Computed values

[r2SCAN+SOC] (1 0 0) tetragonal titanium tantalum niobium carbide TiTa2NbC4 surface (I-4m2), thickness t = 4.4 Å (remark: doubtful): density of states within about 0.2 eV of the Fermi level = 0.430 states/eV per atom
[HSE12s] tetragonal calcium ruthenium rhodium silicide Ca2RuRh3Si4 (P-4m2): density of states within about 0.4 eV of the Fermi level = 0.296 states/eV per atom
[TM] trigonal hafnium tantalum niobium carbide Hf2TaNb3C6 (P-3m1): density of states within about 0.4 eV of the Fermi level = 0.307 states/eV per atom
[hybrid DFT (HSE06)] (11-20) trigonal potassium lithium lutetium antimonide KLi2LuSb2 surface (P-3m1), thickness t = 4.6 Å: surface energy = 0.53 J/m²
[DFT-PBEsol] ZrAuGe2 (P4/nmm): density of states within about 0.2 eV of the Fermi level = 0.418 states/eV per atom, shear modulus (Hill average) = 59.17 GPa, Young's modulus (Hill average) = 154.1 GPa, elastic constant C11 = 194.3 GPa, elastic constant C12 = 115.8 GPa, elastic constant C13 = 93.15 GPa
[hybrid DFT (HSE06)] tetragonal PbClI (P4/nmm): volume = 31.1 Å³ per atom
[DFT (r2SCAN)] cubic cadmium zirconium fluoride CdZrF6 (Fm-3m): lattice constant a = 8.464 Å
[hybrid DFT (HSE06)] orthorhombic cadmium indium aluminum nitride CdIn11Al12N24 (Amm2): calculated widest gap near the Fermi level = 1.022 eV, calculated gap between filled and empty levels = 0.465 eV, largest spin moment on one atom = 0.334 μB